## monoclinic Hg1 I4 Sn1 Tl2 (C2/m, no. 12)
DFT-HSE06 results
closest atom–atom distance: 3.167 Å

## tetragonal Ag2 Ba1 Mg6 (P4/mmm, no. 123), neutral Mg-on-Ag antisite defect, 36-atom simulation cell, with respect to the elemental phases
DFT-PBEsol results
formation energy: 0.5 eV

## monoclinic ordered MoS₀.₅SeTe₀.₅ (C2/m, no. 12), ultrathin sheet, 2-layer
HSE06+D3 results
EA: 4.4 eV

## Pt13Ag3 (P-6m2), neutral Pt vacancy (next to 2 Ag and 10 Pt), 48-atom cell
BLYP results
average DOS within approximately ±0.4 eV of the Fermi level: 1.084 states/eV per atom

## cubic Au1 Ir1 Nb6 (Pm3̄, no. 200)
DFT-r2SCAN results
bulk modulus: 214 GPa

## tetragonal Co2 Ni1 (I4₁/amd, no. 141)
MEAM (force field) results
average volume per atom: 11 Å3/atom

## In4AlPSb4 (I-4m2)
DFT-r2SCAN results
average volume per atom: 32 Å3/atom

## hexagonal Sc2 Ti1 Zn6 (P6/mmm, no. 191), (101̄0) surface plane, 19.2 Å thick layer
optB88-vdW results
remark: doubtful: it includes the strain energy of another functional's geometry
surface energy per unit area: 1.9 J m-2

## orthorhombic Ga2 Gd1 Pd2 Si1 (Cmmm, no. 65)
SOGGA results
E_f: -0.8 eV atom⁻¹

## hexagonal Co3 Ge1 Y2 (P6₃/mmc, no. 194), (101̄0) surface plane, 4.5 Å thick layer
DFT-PBEsol results
E_vac − EF: 3.1 eV

## monoclinic Mo6 Nb3 W1 (P2₁/m, no. 11), (010) surface plane, 9.0 Å thick layer
DFT-PBEsol results
surface energy per unit area: 3.0 J m-2

## cubic Co1 Ga1 Mn1 Pt1 (F4̄3m, no. 216), (110) surface plane, 8.4 Å thick layer
DFT-HSE06 results
E_vac − EF: 4.7 eV

## hexagonal Ba5 Ca1 (P6̄2m, no. 189)
DFT-PBEsol results
average DOS within approximately ±0.4 eV of the Fermi level: 1.616 states/eV per atom
polycrystalline shear modulus in the Voigt-Reuss-Hill approximation: 5.48 GPa
Hill-averaged Young's modulus: 13.77 GPa
elastic stiffness c11: 17.69 GPa
elastic stiffness c12: 10.66 GPa
elastic stiffness c13: 1.08 GPa

## trigonal Au1 Sb1 Sn1 (P3m1, no. 156), neutral Au vacancy, 27-atom simulation cell, with respect to the elemental phases
PET-OMat-S (machine-learned potential) results
remark: doubtful: the cell, or its vacuum, may be too small for this result
formation energy: 0.8 eV

## rhombohedral C1 S1 V2 (R3̄m, no. 166), (112̄0) surface plane, 6.1 Å thick layer
DFT (LDA) results
remark: doubtful
E_vac − EF: 4.2 eV

## hexagonal Al2 C1 Ga1 (P6₃/mmc, no. 194), Cd-for-Al substitution, 1-in-36 replacement
DFT-r2SCAN results
unit cell dimension a: 3.065 Å
c-axis lattice parameter: 13.29 Å
average of the 3 shortest interatomic distances from the doping site: 2.441 Å
change in average atomic volume: 1.250 %

## Ca4Ir4SO13 (P1), close pair
DFT-HSE06 results
remark: doubtful: it includes the strain energy of another functional's geometry
pair interaction energy (negative = attractive): -0.512 eV

## monoclinic Ag1 Ca1 La1 Te3 (P2₁/m, no. 11)
MACE-MPA-0+D3(BJ) (machine-learned potential) results
E_f: -1.2 eV atom⁻¹

## tetragonal B2 Cu1 Ir5 Mg2 (P4/mbm, no. 127), Pt-for-Ir substitution (4-fold site), 1-in-20 replacement
DFT (LDA) results
remark: doubtful
average DOS within approximately ±0.4 eV of the Fermi level: 0.481 states/eV per atom

## monoclinic Al2 Ga1 Sb3 (Cc, no. 9), B-for-Ga substitution, 1-in-6 replacement
DSH results
calculated largest eigenvalue gap in the neighborhood of the Fermi level: 1.445 eV
calculated energy gap between occupied and unoccupied states: 1.445 eV

## hexagonal Ca1 O3 Pd1 (P6₃22, no. 182), neutral Pd vacancy, 30 atoms per supercell
DFT-r2SCAN results
avg. 1NN radial relaxation around the defect (+ outward, − inward): 0.128 Å
largest displacement of a host atom: 0.168 Å

## Au4Ag3In2 (C2/m)
PET-MAD-S 1.6 (machine-learned potential) results
E_f: -0.1 eV atom⁻¹

## hexagonal Co3 Fe1 Sc2 (P6₃/mmc, no. 194)
DFT-r2SCAN results
remark: doubtful
bulk modulus: 134 GPa

## rhombohedral F6 Ir1 Zn1 (R3̄, no. 148), Sb-for-Ir substitution, 1-in-4 replacement
r2SCANh results
calculated largest eigenvalue gap in the neighborhood of the Fermi level: 1.540 eV
calculated energy gap between occupied and unoccupied states: 0.196 eV
M_tot per cell: 2 μ_B
largest local spin magnetic moment μ_spin: 0.512 μ_B

## L12 Fe₃Ge
DFT-r2SCAN results
unit cell dimension a: 3.664 Å
crystal density: 8.109 g/cm³
average nearest-neighbor distance: 2.591 Å
mean nearest-neighbour (NN) distance of germanium for a coordination number of 12: 2.591 Å
experiment: a = 3.66 Å (cubic L1_2 (ε1))

## Sr2NbO4 (I4/mmm), (100) surface, 10.0 Å film
DFT (LDA) results
average DOS within approximately ±0.2 eV of the Fermi level: 0.439 states/eV per atom

## monoclinic Ca2 Gd1 O3 (C2/m, no. 12), Lu-for-Gd substitution, 1-in-4 replacement
DFT-PBEsol results
unit cell dimension a: 5.819 Å
lattice parameter b: 3.360 Å
c-axis lattice parameter: 8.316 Å
average of the 6 shortest interatomic distances from the doping site: 2.309 Å
change in average atomic volume: -1.125 %

## Al2 In1 Zn2, (100)-oriented film, around 10 Å in thickness, indices relative to the ordered structure's axes
DFT-r2SCAN results
remark: doubtful
average DOS within approximately ±0.2 eV of the Fermi level: 0.373 states/eV per atom

## 21R-SiC (R3m)
DFT-r2SCAN results
E_f: -0.4 eV atom⁻¹
experiment: SiC (phase not stated): formation enthalpy = -65.3 kJ/mol, or -0.338 eV/atom (298 K, marked uncertain)

## Y3Sc2Al2N7 (C2/m), As substituting for N (next to 3 Al and 3 Y), 1 in 21
DFT-PBEsol results
ΔE_sub: 3.0 eV

## SC16 GaAs (Pa-3), Se substituting for As, 1 in 16
r2SCAN+D3(BJ)-ATM results
remark: doubtful: it includes the strain energy of another functional's geometry
ΔE_sub: 0.2 eV

## triclinic ordered PbSn₄Se₂.₅Te₂.₅ (P1, no. 1), Sb-for-Te substitution (site 2 of 5), 1-in-10 replacement
DFT-PBEsol results
ΔE_sub: 0.6 eV